Calculated properties

| Compound | Symmetry | System | Method | Remark | Surface energy [J/m²] |
|---|---|---|---|---|---|
| RuAsTe(0 0 1) surface | P2_1/c | 5.9 Å thin film | DFT (PBEsol) | - | 1.12 |
| RaMg2S3(0 1 0) surface | Immm | 5.2 Å thin film | DFT (PBEsol) | - | 0.42 |
| PbAl2ZrO6(10-10) surface | P-3m1 | 6.0 Å thin film | MACE-MPA-0 (machine-learned potential) | - | 0.13 |
| Ba4SbBr5(0 1 0) surface | C2/m | 4.9 Å thin film | hybrid DFT (HSE06) | - | 0.24 |
| Co2ZnSi | Fm-3m | (110) surface, 3.9 Å film | vdW-DF-cx | - | 2.35 |
| Sr3Au2In7(1 0 0) surface | C2/m | 10.0 Å thin film | hybrid DFT (HSE06) | doubtful: it includes the strain energy of another functional's geometry | 0.58 |
| ScHf2Zr3N6(0 1 0) surface | C2/m | 4.8 Å thin film | DFT (r2SCAN) | - | 3.23 |
| CoAg3Cu2(11-20) surface | P3m1 | 6.8 Å thin film | DFT (PBEsol) | - | 1.30 |
| Ba2AgCu(11-20) surface | R3m | 9.2 Å thin film | AM05 | - | 0.67 |
| RuIrO4(1 1 0) surface | I4_1md | 11.2 Å thin film | HSEsol+SOC | doubtful: it includes the strain energy of another functional's geometry | 2.31 |
| Hf2ZrVN4(11-20) surface | R3m | 7.9 Å thin film | vdW-DF-cx | doubtful: it includes the strain energy of another functional's geometry | 3.04 |
| Sc5Fe(1 0 0) surface | C2/m | 15.3 Å thin film | r²SCAN+rVV10 | - | 1.24 |
| K2CuIrH6(11-20) surface | P-3m1 | 5.6 Å thin film | hybrid DFT (HSE06) | - | 0.29 |
| ordered Ta0.5Nb0.5Mo(0 1 0) surface | Cmm2 | 9.2 Å thin film | BEEF-vdW | doubtful: it includes the strain energy of another functional's geometry | 2.61 |
| BaPdAgZn(11-20) surface | R3m | 6.7 Å thin film | DFT (r2SCAN) | - | 0.74 |
| LaPdCuGa | R3m | (11-20) surface, 8.7 Å film | PET-OMat-S (machine-learned potential) | - | 0.99 |
| BaCaZn(1 0 0) surface | P4/nmm | 9.6 Å thin film | DFT (r2SCAN) | - | 0.61 |
| Pd2InSb(1 0 0) surface | P2_1/c | 7.9 Å thin film | DFT (r2SCAN) | - | 1.14 |
| cobalt monoboride (CoB) | I4_1/amd | (1 1 0) facet, 6.2 Å thin film | r²SCAN+rVV10 | - | 2.64 |
| Au2Cu3In | P-62m | (10-10) surface, 17.0 Å film | r²SCAN+SOC | doubtful: it includes the strain energy of another functional's geometry | 0.97 |
| FeCo2Ni2(10-11) surface | R-3m | 8.5 Å thin film | MEAM (force field) | - | 2.07 |
| MnIr2Al4 | R-3m | (0001) surface, 6.7 Å film | MACE-MPA-0 (machine-learned potential) | - | 1.65 |
| Fe2CoAl | F-43m | (110) surface, 8.0 Å film | optB88-vdW | doubtful: it includes the strain energy of another functional's geometry | 2.48 |
| ordered Ge0.5Si2.5C(11-20) surface | P3m1 | 5.0 Å thin film | DFT (r2SCAN) | - | 0.97 |
| C54 RuAl2(0 0 1) surface | - | 11.0 Å thin film | optB86b-vdW | doubtful: it includes the strain energy of another functional's geometry | 2.16 |
| IrIn2 | I4/mcm | (101) surface, 8.5 Å film | hybrid DFT (HSE06) | doubtful: it includes the strain energy of another functional's geometry | 0.88 |
| Ti2Co2NiSi4(11-20) surface | P-3m1 | 3.8 Å thin film | MACE-MPA-0 (machine-learned potential) | - | 1.57 |
| MnRu2Sn(1 1 0) surface | Fm-3m | 6.5 Å thin film | DFT (r2SCAN) | not the ground state | 1.92 |
| AlBiO4(1 0 0) surface | Cmmm | 9.7 Å thin film | HISS+SOC | doubtful: it includes the strain energy of another functional's geometry | 2.33 |
| SrAu2ZnGa(1 0 0) surface | I-4m2 | 10.7 Å thin film | PET-OMat-S (machine-learned potential) | - | 0.70 |
| Sc2In2S(11-20) surface | R-3m | 8.7 Å thin film | DFT (PBEsol) | - | 0.98 |
| WMo | P4/nmm | (100) surface, 6.7 Å film | r²SCAN+SOC | - | 3.35 |